amorphous phase of InGaZnO₄ (3 K/ps quench), O atom (bonded to 1 In, 2 Ga and 1 Zn; 3.20 Å from the defect) at an O vacancy holding one H (charge -1; as H on metal; the missing O was bonded to 3 In; nearest metals In at 1.6 Å, In at 2.1 Å, In at 2.2 Å, Ga at 2.9 Å and Ga at 3.5 Å) by LAK on r²SCAN geometries (remark: such values missed their lab check; a learned potential made the glass; metals trap two of the electrons, and in HSE06 such forms are almost never as stable as charge +1) → quadrupole coupling C_Q of ¹⁷O -1.62 MHz